Calculated properties

Crystal  System  Theory  Remark  avg. bond length (stretching bonds) [Å]
SiO<sub>2</sub> (amorphous, surface OH: 4.1 nm⁻²)  band of the Si-O stretch of OH bonded to Si (mixed with the motion of the slab's own bonds; the 2nd highest in wavenumber of 3 such; 2 modes per cell) at the reacting site after the step O-H* + HfCl4 → O-HfCl3* + HCl, A<sub>cell</sub> = 1.5 nm²  rev-vdW-DF2  one small patch, and a learned potential made the glass; the product may have lower forms  1.623